When ordered In0.2Al0.8Sb (space group I-4) is calculated with r2SCAN, the ρ_calc is 4.519 g/cm^3, the average nearest-neighbor distance is 2.692 angstrom, the unit-cell parameter a is 9.884 angstrom, the cell length c is 6.256 angstrom and the mean distance between the antimony site and the 4 closest atoms is 2.709 angstrom.